DFT results

| formula | space group | functional | result |
|---|---|---|---|
| MgSe4Y2 | I-42d | r2SCAN+SOC | spin-orbit-induced spin splitting in the valence band 8 meV; k-linear spin-splitting coefficient of the valence band 0.20 eV Å; conduction-band spin splitting 0.00 meV |
| Br3HgNa | P-1 | r2SCAN+SOC | spin-orbit-induced spin splitting in the valence band 0.00 meV; k-linear spin-splitting coefficient of the valence band 0.00 eV Å; conduction-band spin splitting 0.00 meV; spin-splitting parameter α of the conduction band 0.00 eV Å |